When the reaction O-H* + Cr(acac)3 → O-Cr(acac)2* + Hacac (first ligand exchange) on alpha-cristobalite SiO$_2$ (101) surface, single silanol coverage 4.9 /nm² (lateral cell area of 1.63 nm²) is calculated with RPBE//r2SCAN+rVV10 (remark: not checked against measurements), the desorption energy of the gaseous product is -0.01 eV.